Computed values

At the r²SCAN level, Fe1 Ir4 Ru4 [I4/mmm, No. 139] shows a mean Bader basin volume (Fe) of 9.7 Å³, a mean Bader basin volume (Ru) of 13.0 Å³ and a mean Bader basin volume (Ir) of 15.4 Å³.

At the r²SCAN level, La2H5 [I41/amd] shows a mean Bader basin volume (La) of 21.6 Å³ and a mean Bader basin volume (H) of 9.1 Å³.

According to r²SCAN, Cu1 Eu1 S3 Sc1 [Cmcm, No. 63] has a mean Bader basin volume (Eu) of 19.2 Å³, a mean Bader basin volume (Cu) of 12.2 Å³, a mean Bader basin volume (Sc) of 10.2 Å³ and a mean Bader basin volume (S) of 25.2 Å³.

According to r²SCAN, ZrPd2Zn3 [P6/mmm] has a mean Bader basin volume (Zr) of 16.3 Å³, a mean Bader basin volume (Pd) of 18.4 Å³ and a mean Bader basin volume (Zn) of 14.0 Å³.